Computed values

Compound; Symmetry; Functional; Static permittivity
Mg4SSe3; No. 121; r2SCAN; 7